## TlAu3O6 (C2/m), sheet, 1 layer
GW (G0W0 from r2SCAN) results
theoretical band gap: 3.81 eV

## Cd4 S1 Se3 (P3m1), neutral missing sulfur atom (V_S) (site 1 of 2), relative to the pure elements, supercell of 48 atoms
DFT-LDA results
remark: doubtful: it includes the strain energy of another functional's geometry
formation energy: 3.30 eV

## BiNbO4 (C2/c), (010) surface, 11.2 Å film
MS1 results
remark: doubtful: it includes the strain energy of another functional's geometry
surface energy: 0.75 J/m2

## Zr4CoPd intermetallic (P4/mcc)
r2SCAN+rVV10 results
formation energy: -0.35 eV/atom

## Al1 P1 S1 Zn1(11-20) slab (R3m), t_film = 17.2 Å
HSE results
theoretical band gap: 2.68 eV

## ε-Fe2N-type ditungsten carbide(11-20) slab, t_film = 5.2 Å
BEEF-vdW results
remark: doubtful: it includes the strain energy of another functional's geometry
surface energy: 3.32 J/m2

## TiPd intermetallic, (100) film, ~11 Å thick, outermost Pd replaced by Au
r²SCAN results
density of states within about 0.2 eV of the Fermi level: 1.213 states/eV per atom

## Mg4Pd2Ag3 intermetallic (P-3m1), cadmium incorporated on the magnesium sublattice (Cd_Mg) (next to 7 Ag, 4 Mg and 3 Pd), substituted fraction x = 1/16
r2SCAN+SOC results
density of states within about 0.4 eV of the Fermi level: 0.331 states/eV per atom

## lithium iron lead oxide LiFePb2O6 (C2/c)
GGA-PBEsol results
remark: not the ground state
net magnetic moment: 0.49 μB/atom

## RhCo2Ni intermetallic (P4mm), neutral antisite rhodium on the cobalt sublattice (Rh_Co) (next to 8 Co and 4 Ni), 32-atom simulation cell
r²SCAN results
density of states within about 0.4 eV of the Fermi level: 0.942 states/eV per atom
spin polarisation near the Fermi level: -58.84 %
net spin moment of the cell: 42.73 μB
largest spin moment on one atom: 2.042 μB

## BaSi2 (P4332), Mn substituting for Si, 1 in 16
HSE results
remark: doubtful
net spin moment of the cell: 5 μB

## strontium tantalum oxide Sr2TaO4 (I4/mmm), (100) facet, t_film = 8.0 Å
GGA-PBEsol results
surface energy: 0.98 J/m2

## HfRhPdSn (F-43m), neutral Sn vacancy, 32-atom cell, from the pure elements
rMS-RPBEl results
remark: doubtful: it includes the strain energy of another functional's geometry
formation energy: 2.31 eV

## TaW6Al intermetallic (P4/mmm), zinc incorporated on the aluminum sublattice (Zn_Al), substituted fraction x = 1/4
r²SCAN results
substitution energy: 1.06 eV

## Ga3 In5 P6 Sb2 (Fmm2), tin incorporated on the indium sublattice (Sn_In) (next to 4 P), substituted fraction x = 1/10
SCAN+rVV10 results
remark: doubtful: it includes the strain energy of another functional's geometry
substitution energy: 1.20 eV

## indium nickel oxide InNiO3 (R3c), (11-20) facet, t_film = 10.4 Å
r²SCAN results
theoretical band gap: 0.00 eV

## titanium indium oxide Ti6In2O (P-3m1), (10-10) facet, t_film = 5.1 Å
DFT-LDA results
remark: doubtful: it includes the strain energy of another functional's geometry
surface energy: 1.93 J/m2

## potassium gold chloride KAuCl2 (C2/m)
HISS+SOC results
theoretical smallest direct gap: 5.797 eV

## BaOs4Sb12 skutterudite, neutral missing osmium atom (V_Os), 34-atom simulation cell
HSE results
density of states within about 0.4 eV of the Fermi level: 0.304 states/eV per atom

## scandium vanadium boride ScVB4 (P6/mmm), (11-20) facet, t_film = 7.6 Å
PET-OMAD-S (machine-learned potential) results
surface energy: 3.28 J/m2

## scandium palladium oxide Sc3PdO (Cmcm), neutral missing scandium atom (V_Sc) (15-fold site), relative to the pure elements, supercell of 30 atoms
vdW-DF2 results
remark: doubtful: it includes the strain energy of another functional's geometry
formation energy: 1.33 eV

## beta-CsBiS2(001) slab, t_film = 3.6 Å
HSE12s results
electron affinity: 2.01 eV

## CsAuSe3 (C2/c), (001) surface, 10.6 Å film
BLYP results
remark: doubtful: it includes the strain energy of another functional's geometry
surface energy: 0.06 J/m2

## CaAg2Ga intermetallic (R-3m), (10-10) facet, t_film = 6.5 Å
GGA-PBEsol results
theoretical band gap: 0.00 eV